At the harmonic transition-state theory on optB88-vdW//rev-vdW-DF2 level, the reaction Ru(CH3)Cp(CO)2* + H* → RuCp(CO)2* + CH4* on Ru(0001) (remark: the same calculation in rev-vdW-DF2 missed its lab check on barriers; the path may rise further; only an estimate, as no saddle converged) shows a log10 of the forward reaction rate per site in s⁻¹ at unit coverages and 200 °C of 0.7, a log10 of the forward reaction rate per site in s⁻¹ at unit coverages and 300 °C of 2.9, a log10 of the forward reaction rate per site in s⁻¹ at unit coverages and 400 °C of 4.5 and a log10 of the reverse rate constant in s⁻¹ at 300 °C, per site at unit coverages of -6.8.

At the harmonic transition-state theory on optB88-vdW//rev-vdW-DF2 level, the reaction Al(N(CH3)2)3* + ScCp2Cl* → Al(N(CH3)2)3Cl* + ScCp2* on Al/Sc-terminated Al3Sc(111) (remark: the same calculation in rev-vdW-DF2 missed its lab check on barriers) shows a log10 of the forward reaction rate per site in s⁻¹ at unit coverages and 200 °C of -2.7, a log10 of the forward reaction rate per site in s⁻¹ at unit coverages and 300 °C of -0.3, a log10 of the forward reaction rate per site in s⁻¹ at unit coverages and 400 °C of 1.4 and a log10 of the reverse rate constant in s⁻¹ at 300 °C, per site at unit coverages of 3.1.

According to harmonic transition-state theory on rev-vdW-DF2, cleavage of chlorine from surface-bound SiH3Cl, with SiH3 and Cl both staying adsorbed, on NbSi2(10-12) terminated by silicon (remark: this method missed its lab check on barriers) has a lg(k_fwd/s⁻¹) at 200 °C of 10.1, a lg(k_fwd/s⁻¹) at 300 °C of 10.5, a lg(k_fwd/s⁻¹) at 400 °C of 10.8, a log10 of the reverse rate constant in s⁻¹ at 300 °C, per site at unit coverages of 5.4 and a log10 of the reactive uptake coefficient per gas-surface collision at T = 300 °C of 0.0.

At the harmonic transition-state theory on rev-vdW-DF2 level, the surface reaction MoO2I2_ads → MoOI2_ads + O_ads on Mo(110) with 23.2 × 10¹⁴ cm⁻² of preadsorbed B (1.12 nm² cell) (remark: this method missed its lab check on clean surfaces' barriers; the path may rise further; only an estimate, as no saddle converged; may be too fast, as any rise to the separated fragments isn't counted) shows a lg(k_fwd/s⁻¹) at 200 °C of 10.4, a lg(k_fwd/s⁻¹) at 300 °C of 10.7, a lg(k_fwd/s⁻¹) at 400 °C of 10.9 and a log10 of the reactive uptake coefficient per gas-surface collision at T = 300 °C of 0.0.